Computed values

Within PBEsol, YScO3 (yttrium orthoscandate) in R32, #155 is found to have an enthalpy of formation of -3.6 eV per atom.
Within PBE, Cs2CuInI6 in Fm-3m, #225 is found to have an enthalpy of formation of -0.9 eV per atom.
Within PBE, Ga6P3As2Sb in P3m1 is found to have an enthalpy of formation of -0.3 eV per atom.
Within LDA, Cu2SbCl in P3m1, #156 is found to have an enthalpy of formation of 0.0 eV per atom.